wurtzite AlN (P6₃mc), S–vacancy defect pair (S_N–v_Al), charge +1, spin 3/2, about Cs symmetry, nucleus: Al with 4 N at 1.87 to 1.88 Å, 1.88 Å from the atom with the most spin, mean of 2 alike | PBEsol on HSE06 geometries (remark: the ground state is unsure) | quadrupole coupling constant C_Q(²⁷Al): -2.88 MHz | spin density integrated over the atom's Voronoi cell: 0.004 electrons
sapphire (Al₂O₃), Ga–N defect pair (Ga_Al–N_O), charge +2, spin 1/2, about C1 symmetry, nucleus: Al with 6 O at 1.84 to 2.04 Å, 2.88 Å from the atom with the most spin | hybrid DFT (HSE06) | quadrupole coupling constant C_Q(²⁷Al): 6.29 MHz | asymmetry parameter η: 0.44 | spin density integrated over the atom's Voronoi cell: 0.008 electrons | spin-up minus spin-down s occupation in the atom's PAW sphere: 0.002 electrons | net p-electron spin within the atom's projector augmented-wave sphere: 0.004 electrons | N_d↑ − N_d↓ in the atom's PAW sphere: 0.002 electrons